Crystal & System & Functional & ⁷⁵As NQCC [MHz] & Electric field gradient asymmetry parameter & Atomic spin population (Voronoi partitioning) [electrons] & l = 0 projected spin population in the atom's PAW sphere [electrons] & PAW-sphere p spin population of the atom [electrons] & d-orbital spin population in the atom's PAW sphere [electrons] \\
\hline
zinc-blende GaAs & beryllium–arsenic defect pair (Be$_{Ga}$–As$_{Ga}$), charge 0, spin 1/2, about Cs symmetry, nucleus: As with 4 As at 2.52 to 2.58 Å, part of the defect, 2.58 Å from the atom with the most spin & HSE & -19.4 & 0.04 & 0.043 & 0.112 & -0.040 & 0.001 \\